Computed values

- SnAl2Mn (space group P4/mmm): r2SCAN mass per unit volume 5.26 g cm⁻³, ΔE vs. competing phases 300 meV per atom, cohesive energy 3.32 eV/atom, density of states at the Fermi energy 0.44 per eV per atom
- Co2NbMoS6 (space group C2/m): r2SCAN+rVV10 mass per unit volume 5.10 g cm⁻³, ΔE vs. competing phases 21 meV per atom, cohesive energy 5.01 eV/atom, density of states at the Fermi energy 0.14 per eV per atom
- AgFe5Se2 (space group P4mm): r2SCAN+rVV10 mass per unit volume 6.69 g cm⁻³, ΔE vs. competing phases 120 meV per atom, cohesive energy 4.22 eV/atom, density of states at the Fermi energy 0.44 per eV per atom
- Ru2VB (space group P21/c): r2SCAN mass per unit volume 9.69 g cm⁻³, ΔE vs. competing phases 55 meV per atom, cohesive energy 6.27 eV/atom, density of states at the Fermi energy 0.54 per eV per atom